Simulation summary

detailed balance with unit sticking on optB88-vdW//rev-vdW-DF2 run on NHNH/Mo(110) adsorption system (remark: the same calculation in rev-vdW-DF2 missed its lab check on binding energies) finished: common logarithm of the desorption rate coefficient k_des in s⁻¹ at 200 °C = -21.0, common logarithm of the desorption rate coefficient k_des in s⁻¹ at 300 °C = -14.3, common logarithm of the desorption rate coefficient k_des in s⁻¹ at 400 °C = -9.7
harmonic transition-state theory on rev-vdW-DF2 run on reaction Ta(CO)* → Ta* + CO* on Al-terminated Al3Ta(110) (remark: this method missed its lab check on barriers) finished: log10(k_f/s⁻¹) at 200 °C = -3.4, log10(k_f/s⁻¹) at 300 °C = -0.3, log10(k_f/s⁻¹) at 400 °C = 1.9, log10 of the reverse rate constant in s⁻¹ at 300 °C, per site at unit coverages = 9.8